Computed values

amorphous InGaZnO4 (cooled at 270 K/ps), O atom (bonded to 2 In and 1 Ga; 2.94 Å from the defect) at an O vacancy (charge 0; the missing O was bonded to 1 In and 2 Ga; nearest metals Ga at 1.7 Å, In at 2.0 Å, Ga at 2.1 Å, Ga at 3.0 Å and Zn at 3.3 Å)
functional: r2SCAN
remark: such values missed their lab check; a learned potential made the glass
C_Q(¹⁷O): 4.06 MHz
quadrupole asymmetry parameter η: 0.81